Computed values

HSE06 gives tin at the antimony position in In4N2PSb (space group No. 38) (site fraction 1/4) a mean density of states in a window of roughly ±0.4 eV centred on EF of 0.097 states/eV per atom. BEEF-vdW predicts that YAgS2 (space group No. 113) has a c33 of 91.69 GPa, a c44 of 30.07 GPa, a ν_VRH of 0.296, a longitudinal sound speed in the polycrystalline material of 4.585 km/s, a polycrystalline transverse sound velocity of 2.466 km/s and a Debye temperature from elastic constants of 290.8 K. PBEsol predicts that a (1 1 0)-oriented surface of TiPtAu (space group No. 107) (9.4-Å-thick slab) has an E_vac − EF of 4.82 eV. optB88-vdW predicts that Rh5Co8Ni3 (space group No. 156) has a mean density of states in a window of roughly ±0.4 eV centred on EF of 1.223 states/eV per atom, a spin polarization near the Fermi level of -29.17 % and a maximum spin magnetic moment on a single atom of 1.772 μB. r2SCAN predicts that the (100) surface of TbIr2Si2 (space group I4/mmm) (8.1 Å film) (remark: doubtful: it includes the strain energy of another functional's geometry) has an E_surf of 2.19 J/m^2. r2SCAN-L predicts that copper at the zinc position in chalcopyrite ZnSnP2 (space group No. 122) (site fraction 1/8) (remark: doubtful: it includes the strain energy of another functional's geometry) has a substitution energy E_sub of 0.99 eV. MACE-MPA-0 (machine-learned potential) predicts that La5Ga4Al (space group No. 123) has a heat of formation of -0.54 eV atom⁻¹. HSE06 gives a (11-20)-oriented surface of LuTlS2 (space group No. 166) (7.7-Å-thick slab) an ionization energy of 5.29 eV. rev-vdW-DF2 predicts that Sb2TeSe4 (space group C2/m) has a hole conductivity effective mass (directional harmonic mean) of 0.236 m₀, a G_VRH of 10.54 GPa, a VRH-averaged elastic modulus E of 25.38 GPa, a highest phonon frequency at q = 0 for the cell used in the calculation of 216.9 cm-1 and a ν_VRH of 0.204. r2SCAN predicts that bismuth at the cadmium position in CdGe2O5 (space group No. 2) (site fraction 1/4) has an a-axis lattice constant of 5.422 Å, a b-axis lattice constant of 5.608 Å, a c-axis lattice parameter of 6.977 Å, an average distance from the dopant site to its 8 nearest neighbors of 2.504 Å and a change in average atomic volume of 3.400 %. PBEsol predicts that Ti5Cr3N8 (space group P4mm) has an incompressibility of 283 GPa. PBEsol+DMFT gives WPt2Ni2 (space group No. 12) a max. long-lived d moment (PM state) of 0.099 μB and a largest instantaneous d-shell magnetic moment of 1.035 μB.